Task: estimate the HSE result for orthorhombic Li₄Mn(BO₃)₂ (Pnnm).
Answer: largest absolute integrated magnetization in any Mn atomic sphere 4.32 μ_B

Task: estimate the r2SCAN+U result for cubic PbMnO₃.
Answer: calculated fundamental gap including spin–orbit effects 0.00 eV